formula	symmetry	case	theory	remark	result
CuCoCr₄S₈	F-43m	-	rMS-RPBEl	-	near-Fermi-level density of states (DOS, window half-width ≈ 0.4 eV) 0.288 states/eV per atom; spin polarization near E_F 77.25 %; maximum atom-resolved spin moment 2.991 Bohr magnetons
La₄Au₆CuAgAl₈	I-42m	-	PBEsol	-	atomic volume 20.1 A^3/atom
Ca₃Pd₂Ag₇	C2/m	neutral H at an interstitial site, 36-atom supercell	HSE06	-	near-Fermi-level density of states (DOS, window half-width ≈ 0.4 eV) 0.319 states/eV per atom
TaS₂H	R3m	2D slab, 1L	TASK	-	calculated smallest direct gap 3.563 eV
MgCd₂Te₃	Cc	Pb-on-Cd substitution (site 2 of 2), site fraction 1/12	HSE06	-	calculated widest band gap in the vicinity of the Fermi level 1.537 eV; calculated HOMO-LUMO gap 1.537 eV
KPtF₆(11-20) slab	R-3m	3.8 Å slab	SOGGA	doubtful: it includes the strain energy of another functional's geometry	specific surface energy 0.08 J m-2
Ba₆PdAu₂Ag	R3	neutral Pd-on-Au antisite (7-fold site), 30-atom supercell	vdW-DF2	-	near-Fermi-level density of states (DOS, window half-width ≈ 0.4 eV) 0.603 states/eV per atom
WSSe	Pnma	sheet, 1 layer	r2SCAN	-	orientationally averaged effective hole mass (harmonic average) 0.410 m_0
Ti₅TaN₆	C2/m	-	BEEF-vdW	-	near-Fermi-level density of states (DOS, window half-width ≈ 0.4 eV) 0.460 states/eV per atom
PdAu₄In	C2/m	neutral vacancy on the In sublattice, 36-atom simulation cell, with respect to the elemental phases	r2SCAN	-	formation energy E_f 1.30 eV
YScIn₂N₄(110) slab	P4mm	4.7 Å slab	LDA	-	ionization potential 4.18 eV
NbRh	P2/m	-	LDA	-	near-Fermi-level density of states (DOS, window half-width ≈ 0.4 eV) 0.973 states/eV per atom
Ti₈C₅O₃	R-3m	neutral vacancy on the O sublattice, 32-atom supercell	r2SCAN	-	near-Fermi-level density of states (DOS, window half-width ≈ 0.4 eV) 0.337 states/eV per atom
TiCl₂	R3m	2D slab, 4-layer	r2SCAN+rVV10	-	electron band mass 1.36 m_0
TaW₄N₅	Cm	neutral Ta-on-W antisite (site 1 of 2), 30-atom supercell	HSE06	-	near-Fermi-level density of states (DOS, window half-width ≈ 0.4 eV) 0.359 states/eV per atom
SrInAlS4	P4/nbm	-	PBEsol	-	ΔE_f -1.29 eV atom⁻¹